We ran DFT (r2SCAN) on CsPaIrO6 [Imma] and found that its magnetization M is 0.00 μB per atom. When CaAg4F7 [P-1] is calculated with DFT (r2SCAN), the magnetization M is 0.00 μB per atom. We ran r²SCAN+rVV10 on NaCuUTe₃ [#63] and found that its magnetization M is 0.00 μB per atom. We ran DFT (r2SCAN) on Li₂TlHgF₈ [#119] and found that its magnetization M is 0.00 μB per atom. We ran DFT (r2SCAN) on Ca₂CoB₁₀ [#55] and found that its magnetization M is 0.00 μB per atom. We ran DFT (r2SCAN) on MnPa2S5 [Pbam] and found that its magnetization M is 0.00 μB per atom. We ran r²SCAN+U on CrO(SO4) [Pnma] and found that its magnetization M is 0.00 μB per atom. When YCoP [#109] is calculated with DFT (r2SCAN), the magnetization M is 0.22 μB per atom.